Within DFT-PBE, NaLiSn4As4 [P2/m] is found to have a density of 5.212 g/cc, an average nearest-neighbor distance ⟨d$_{NN}$⟩ of 2.769 Å, a cell parameter a of 7.057 Å, a b-axis lattice constant of 4.032 Å, a c-axis lattice parameter of 9.262 Å and a lattice angle β of the conventional cell of 103.4 degrees. Within DFT-PBE, MoW$_5$CoIr [#25] is found to have a density of 17.12 g/cc, an average nearest-neighbor distance ⟨d$_{NN}$⟩ of 2.540 Å, a cell parameter a of 4.982 Å, a b-axis lattice constant of 4.983 Å, a c-axis lattice parameter of 4.947 Å and an average distance from Mo to its 14 nearest neighbors of 2.890 Å. MgZn$_3$Si$_4$O$_{12}$ [#5] was studied in DFT-PBEsol, where its density equals 3.946 g/cc, its average nearest-neighbor distance ⟨d$_{NN}$⟩ equals 1.701 Å, its cell parameter a equals 9.731 Å, its b-axis lattice constant equals 9.163 Å, its c-axis lattice parameter equals 5.308 Å and its lattice angle β of the conventional cell equals 111.1 degrees. Within DFT-PBE, CuAg3Br4 [P-43m] is found to have a density of 5.025 g/cc, an average nearest-neighbor distance ⟨d$_{NN}$⟩ of 2.577 Å, a cell parameter a of 6.158 Å, an average distance from Ag to its 4 nearest neighbors of 2.733 Å and an average distance from Cu to its 4 nearest neighbors of 2.484 Å. ordered Ba$_{0.5}$Ca$_{0.5}$Ga$_4$ [#65] was studied in DFT-PBE, where its density equals 5.497 g/cc, its average nearest-neighbor distance ⟨d$_{NN}$⟩ equals 2.780 Å, its cell parameter a equals 6.377 Å, its b-axis lattice constant equals 10.88 Å, its c-axis lattice parameter equals 6.403 Å and its average distance from Ga to its 4 nearest neighbors equals 2.663 Å. CoNi$_2$Al$_3$ [#164] was studied in DFT-PBE, where its density equals 5.953 g/cc, its average nearest-neighbor distance ⟨d$_{NN}$⟩ equals 2.477 Å, its cell parameter a equals 4.073 Å, its c-axis lattice parameter equals 4.995 Å, its average distance from Ni to its 8 nearest neighbors equals 2.496 Å and its average distance from Co to its 8 nearest neighbors equals 2.493 Å. Ag$_2$As$_2$S$_3$TeSe$_2$ [#8] was studied in DFT-PBEsol, where its density equals 5.420 g/cc, its average nearest-neighbor distance ⟨d$_{NN}$⟩ equals 2.379 Å, its cell parameter a equals 11.16 Å, its b-axis lattice constant equals 7.246 Å, its c-axis lattice parameter equals 6.568 Å and its lattice angle β of the conventional cell equals 120.4 degrees. Within DFT-PBEsol, MgCd$_2$Zn$_3$O$_6$ [#146] is found to have a density of 5.713 g/cc, an average nearest-neighbor distance ⟨d$_{NN}$⟩ of 1.997 Å, a cell parameter a of 5.798 Å, a c-axis lattice parameter of 16.21 Å, an average distance from Mg to its 4 nearest neighbors of 1.958 Å and an average distance from Cd to its 4 nearest neighbors of 2.161 Å. Nb$_3$BC [#26] was studied in DFT-r2SCAN, where its density equals 8.181 g/cc, its average nearest-neighbor distance ⟨d$_{NN}$⟩ equals 2.177 Å, its cell parameter a equals 3.282 Å, its b-axis lattice constant equals 6.104 Å, its c-axis lattice parameter equals 6.109 Å and its average B nearest-neighbor distance equals 1.787 Å. When MgGeP2 (sphalerite, F-43m) is measured, the density is 2.92 g/cm³ (298 K, X-ray). Within DFT-PBEsol, chalcopyrite magnesium germanium phosphide is found to have a density of 3.012 g/cc, an average nearest-neighbor distance ⟨d$_{NN}$⟩ of 2.380 Å, a cell parameter a of 5.766 Å, a c-axis lattice parameter of 10.54 Å and an average distance from Mg to its 4 nearest neighbors of 2.534 Å. CsBa$_3$ [#225] was studied in DFT-PBEsol, where its density equals 3.486 g/cc, its average nearest-neighbor distance ⟨d$_{NN}$⟩ equals 4.384 Å, its cell parameter a equals 10.12 Å, its average distance from Ba to its 8 nearest neighbors equals 4.384 Å and its average distance from Cs to its 8 nearest neighbors equals 4.384 Å. Within DFT-PBE, GaB3P4 [P-43m] is found to have a density of 3.393 g/cc, an average nearest-neighbor distance ⟨d$_{NN}$⟩ of 2.058 Å, a cell parameter a of 4.801 Å, an average distance from Ga to its 4 nearest neighbors of 2.231 Å and an average distance from B to its 4 nearest neighbors of 2.033 Å. K3Na [Fm-3m] was studied in DFT-PBE, where its density equals 0.929 g/cc, its average nearest-neighbor distance ⟨d$_{NN}$⟩ equals 4.335 Å, its cell parameter a equals 10.01 Å, its average distance from Na to its 8 nearest neighbors equals 4.335 Å and its average distance from K to its 8 nearest neighbors equals 4.335 Å. PdAu$_3$ [#225] was studied in DFT-PBE, where its density equals 16.70 g/cc, its average nearest-neighbor distance ⟨d$_{NN}$⟩ equals 2.824 Å, its cell parameter a equals 6.522 Å, its average distance from Au to its 8 nearest neighbors equals 2.824 Å and its average distance from Pd to its 8 nearest neighbors equals 2.824 Å. Al$_2$Ga$_2$P$_3$As [#38] was studied in DFT-PBEsol, where its density equals 3.590 g/cc, its average nearest-neighbor distance ⟨d$_{NN}$⟩ equals 2.373 Å, its cell parameter a equals 3.897 Å, its b-axis lattice constant equals 7.792 Å, its c-axis lattice parameter equals 11.01 Å and its average distance from Al to its 4 nearest neighbors equals 2.386 Å. TeSe$_{11}$ [#5] was studied in PBE+D3(BJ), where its density equals 5.520 g/cc, its average nearest-neighbor distance ⟨d$_{NN}$⟩ equals 2.462 Å, its cell parameter a equals 14.18 Å, its b-axis lattice constant equals 8.129 Å, its c-axis lattice parameter equals 5.200 Å and its lattice angle β of the conventional cell equals 90.29 degrees. Ge$_2$HfSi$_3$N$_8$ [#6] was studied in DFT-PBEsol, where its density equals 5.116 g/cc, its average nearest-neighbor distance ⟨d$_{NN}$⟩ equals 1.775 Å, its cell parameter a equals 7.918 Å, its b-axis lattice constant equals 3.041 Å, its c-axis lattice parameter equals 7.951 Å and its lattice angle β of the conventional cell equals 118.2 degrees. K$_2$TaNbS$_6$ [#6] was studied in DFT-PBEsol, where its density equals 3.975 g/cc, its average nearest-neighbor distance ⟨d$_{NN}$⟩ equals 2.500 Å, its average distance from Nb to its 3 nearest neighbors equals 2.278 Å and its average distance from Ta to its 3 nearest neighbors equals 2.289 Å. MgZn$_4$S$_3$O$_2$ [#44] was studied in DFT-r2SCAN, where its density equals 4.217 g/cc, its average nearest-neighbor distance ⟨d$_{NN}$⟩ equals 2.090 Å, its cell parameter a equals 3.609 Å, its b-axis lattice constant equals 18.17 Å, its c-axis lattice parameter equals 4.971 Å and its average distance from O to its 4 nearest neighbors equals 2.027 Å. Within DFT-PBEsol, SnGeSi$_4$ [#2] is found to have a density of 3.736 g/cc, an average nearest-neighbor distance ⟨d$_{NN}$⟩ of 2.392 Å, a cell parameter a of 6.904 Å, a b-axis lattice constant of 6.910 Å, a c-axis lattice parameter of 6.920 Å and an average distance from Ge to its 4 nearest neighbors of 2.457 Å. Sn$_4$GeCSi$_{10}$ [#8] was studied in DFT-PBEsol, where its density equals 4.005 g/cc, its average nearest-neighbor distance ⟨d$_{NN}$⟩ equals 2.301 Å, its cell parameter a equals 13.55 Å, its b-axis lattice constant equals 7.943 Å, its c-axis lattice parameter equals 7.883 Å and its lattice angle β of the conventional cell equals 124.8 degrees. CdZn$_5$S$_2$O$_4$ [#156] was studied in DFT (LDA), where its density equals 5.511 g/cc, its average nearest-neighbor distance ⟨d$_{NN}$⟩ equals 2.021 Å, its cell parameter a equals 3.421 Å, its c-axis lattice parameter equals 16.86 Å, its average distance from O to its 4 nearest neighbors equals 2.046 Å and its average distance from S to its 4 nearest neighbors equals 2.232 Å. Within DFT-PBEsol, Ge$_2$SiCN$_4$O$_2$ [#1] is found to have a density of 4.090 g/cc, an average nearest-neighbor distance ⟨d$_{NN}$⟩ of 1.585 Å, a cell parameter a of 4.735 Å, a b-axis lattice constant of 5.129 Å, a c-axis lattice parameter of 5.132 Å and an average distance from Si to its 4 nearest neighbors of 1.710 Å. Within DFT-PBEsol, SnGeSe4 [I-4] is found to have a density of 4.931 g/cc, an average nearest-neighbor distance ⟨d$_{NN}$⟩ of 2.403 Å, a cell parameter a of 5.811 Å, a c-axis lattice parameter of 10.12 Å and an average distance from Se to its 2 nearest neighbors of 2.465 Å. AlIn$_2$Ga$_9$Se$_{12}$ [#157] was studied in PBE+D3(BJ), where its density equals 4.967 g/cc, its average nearest-neighbor distance ⟨d$_{NN}$⟩ equals 2.476 Å, its cell parameter a equals 6.596 Å, its c-axis lattice parameter equals 16.25 Å, its average distance from In to its 4 nearest neighbors equals 2.625 Å and its average distance from Al to its 4 nearest neighbors equals 2.445 Å. Within DFT-PBEsol, Al$_2$TaNbO$_8$ [#8] is found to have a density of 5.362 g/cc, an average nearest-neighbor distance ⟨d$_{NN}$⟩ of 1.863 Å, a cell parameter a of 12.15 Å, a b-axis lattice constant of 3.774 Å, a c-axis lattice parameter of 6.462 Å and a lattice angle β of the conventional cell of 107.8 degrees. Within DFT-r2SCAN, ordered Sn$_{0.0625}$Si$_{0.25}$Ge$_{0.6875}$ [#6] is found to have a density of 4.703 g/cc, an average nearest-neighbor distance ⟨d$_{NN}$⟩ of 2.418 Å, a cell parameter a of 6.917 Å, a b-axis lattice constant of 4.001 Å, a c-axis lattice parameter of 13.14 Å and a lattice angle β of the conventional cell of 90.07 degrees. Within DFT-PBEsol, In$_2$Ga$_2$AlAs$_2$P$_3$ [#8] is found to have a density of 4.589 g/cc, an average nearest-neighbor distance ⟨d$_{NN}$⟩ of 2.419 Å, a cell parameter a of 13.37 Å, a b-axis lattice constant of 4.025 Å, a c-axis lattice parameter of 9.856 Å and a lattice angle β of the conventional cell of 119.3 degrees. Ta$_3$W$_3$C$_5$ [#8] was studied in DFT-r2SCAN, where its density equals 15.29 g/cc, its average nearest-neighbor distance ⟨d$_{NN}$⟩ equals 2.163 Å, its cell parameter a equals 5.354 Å, its b-axis lattice constant equals 9.249 Å, its c-axis lattice parameter equals 5.378 Å and its lattice angle β of the conventional cell equals 109.7 degrees. Ag2FeNi3O8 [R-3m] was studied in DFT-PBEsol, where its density equals 6.566 g/cc, its average nearest-neighbor distance ⟨d$_{NN}$⟩ equals 1.938 Å, its cell parameter a equals 6.002 Å, its c-axis lattice parameter equals 14.00 Å and its average distance from Ag to its 4 nearest neighbors equals 2.129 Å. Within DFT-PBE, Ti$_3$SnO$_8$ [#148] is found to have a density of 5.297 g/cc, an average nearest-neighbor distance ⟨d$_{NN}$⟩ of 1.997 Å, a cell parameter a of 7.062 Å, a c-axis lattice parameter of 8.500 Å, an average distance from Sn to its 6 nearest neighbors of 2.111 Å and an average distance from Ti to its 6 nearest neighbors of 2.002 Å. Within DFT-PBEsol, Cu$_3$TaTeSe$_3$ [#160] is found to have a density of 6.707 g/cc, an average nearest-neighbor distance ⟨d$_{NN}$⟩ of 2.447 Å, a cell parameter a of 8.096 Å, a c-axis lattice parameter of 9.630 Å, an average distance from Te to its 4 nearest neighbors of 2.598 Å and an average distance from Se to its 4 nearest neighbors of 2.436 Å.